Simulation summary

## aminated monoclinic HfO2(001), with 3.8 bridging NH2 and 3.8 bridging OH per nm², N atom (in C8H25N4Sn; bonded to 2 C and Sn; one of 2 alike) of reacted Sn(NMe2)4 (turned into C8H25N4Sn (with H from the slab, on Hf and N)), coverage 0.95 per nm²
HSE06 ΔSCF on r²SCAN+rVV10 geometries results
remark: its lab check passed, but had no case like this; the surface is metastable, as it has a lower form; other products may be lower
N 1s binding energy (referenced to the vacuum level of the adsorbate-free surface, calibrated to one measured line): 402.11 eV

## pristine β-Si$_{3}$N$_{4}$(10$\bar{1}$0), surface N atom (bonded to 3 Si; 2.0 Å below the adsorbate-free surface's top heavy atom; N-Si 1.75 to 1.77 Å) beside intact adsorbed aniline, surface coverage 0.76 nm⁻²
r²SCAN ΔSCF on r²SCAN+rVV10 geometries results
remark: its lab check passed, but had no case like this; at best metastable, as a reacted form is lower; a bond of the surface opens
N 1s binding energy (referenced to the vacuum level of the adsorbate-free surface, calibrated to one measured line): 403.35 eV
N 1s relative binding energy (substrate line set to zero): -0.17 eV
N 1s CLS in the initial-state approximation, relative to the substrate peak: 0.05 eV
relaxation contribution to the N 1s chemical shift with respect to the substrate peak: -0.22 eV

## surface-hydroxylated m-ZrO$_{2}$($\bar{1}$11) (4.5 OH_br/nm²), N atom (bonded to 2 C and Hf, and to Zr of the surface; one of 2 alike) of intact adsorbed Hf(NEtMe)4, surface coverage 0.75 nm⁻²
PBEsol ΔSCF on r²SCAN+rVV10 geometries results
remark: its lab check passed, but had no case like this; at best metastable, as a reacted form is lower; a bond of the surface opens
N 1s binding energy (referenced to the vacuum level of the adsorbate-free surface, calibrated to one measured line): 402.34 eV

## hydroxylated α-cristobalite SiO$_{2}$(101) (single silanols, 4.9 OH/nm²), N atom (in C4H13MoN2O; bonded to 2 C and Mo; one of 2 alike) of the adsorbed product of the step O-Mo(NMe2)3* + H2O → O-Mo(NMe2)2(OH)* + HNMe2 (earlier: Mo(NMe2)4 binds at O-H and loses NMe2 as HNMe2), surface coverage 0.61 nm⁻²
HSE06 ΔSCF on r²SCAN+rVV10 geometries results
remark: its lab check passed, but had no case like this; not fully relaxed in its magnetic state; the product may have lower forms
N 1s binding energy (referenced to the vacuum level of the adsorbate-free surface, calibrated to one measured line): 403.89 eV

## clean TiN(100) slab, surface N atom (bonded to 5 Ti, and to Si of the adsorbate; 0.4 Å above the adsorbate-free surface's top heavy atom) beside intact adsorbed SiBr4, surface coverage 0.86 nm⁻²
r²SCAN ΔSCF on r²SCAN+rVV10 geometries results
remark: its lab check passed, but had no case like this; partly dissociated, with a bond stretched by over 18%; at best metastable, as a reacted form is lower
E$_{B}$(N 1s) (E$_{F}$ = 0, calibrated to one experimental line): 397.37 eV
N 1s relative binding energy (substrate line set to zero): 0.15 eV
N 1s CLS in the initial-state approximation, relative to the substrate peak: 0.17 eV
relaxation contribution to the N 1s chemical shift with respect to the substrate peak: -0.02 eV

## CH$_{3}$–Si(111) with 100% coverage of the atop sites, N atom (in N2O; bonded to N, and to C of the surface) of reacted N2O (turned into CH3N2O (with CH3 from the slab, on Si)), surface coverage 0.87 nm⁻²
PBEsol ΔSCF on r²SCAN+rVV10 geometries results
remark: other products may be lower; less sure, as electrons probably drifted into a level that the hole pulls down
N 1s binding energy (referenced to the vacuum level of the adsorbate-free surface, calibrated to one measured line): 403.47 eV